DFT results

1. USb2 (Pnma): HSE12 net magnetic moment 0.7 μB per atom
2. Na2Ga2GeSn (P-6m2): DFT (r2SCAN) formation energy -0.1 eV per atom
3. C2CuN2Se2 (C2/m): r2SCAN+D3(BJ) density of states within about 0.4 eV of the Fermi level 0.208 states/eV per atom, spin polarisation near the Fermi level -9.09 %, largest spin moment on one atom 0.271 μB
4. stillwellite-type PbBPO5: hybrid DFT (HSE06) theoretical smallest direct gap 6.192 eV, median energy of the optical transitions 11.63 eV
5. HfZrS2Se2 (C2/m): rev-vdW-DF2 theoretical smallest direct gap 0.315 eV
6. Bi3O (P6_3/mcm): DFT (r2SCAN) volume 24 Å³ per atom
7. FeNi5Al (P4/mmm): DFT-PBEsol (remark: not the ground state) bulk modulus 170 GPa
8. Cu2NiO2 (C2/c), spins up-down-up-down: DFT (LDA) largest spin moment on one atom 1.147 μB, energy relative to the parallel start 66.77 meV per Ni atom
9. AlB4Sb3As2 (R3m): SCAN density of states within about 0.2 eV of the Fermi level 0.166 states/eV per atom
10. BaLaNSe (Pca21): hybrid DFT (HSE06) theoretical band gap 2.1 eV
11. MnCo4Ga3 (Pmmm): MS-B86bl (remark: doubtful) net magnetic moment 0.6 μB per atom
12. Ba2NiO3F (P4/nmm): DFT (r2SCAN) density 6.216 g/cm³, mean distance to the nearest neighbour 2.280 Å, lattice constant a 3.884 Å, lattice constant c 14.18 Å, mean distance from the Ba site to its 9 nearest neighbours 2.768 Å
13. γ-Cu3Sn (Fm-3m), at 16 GPa: hybrid DFT (HSE06) density of states within about 0.2 eV of the Fermi level 0.155 states/eV per atom, mean Fermi velocity 16.08 10⁵ m/s
14. MgZrCo2 (Fm-3m), +4.5% biaxial strain in the (110) plane: DFT (r2SCAN) density of states within about 0.2 eV of the Fermi level 0.366 states/eV per atom, mean Fermi velocity 3.180 10⁵ m/s, energy relative to the unstrained cell 43.53 meV/atom, mean in-plane stress, positive in tension 9.898 GPa
15. Li2InAsI6 (R-3): PBE0 volume 37 Å³ per atom
16. AlAuB4 (P6/mmm): hybrid DFT (HSE06) theoretical band gap 0.0 eV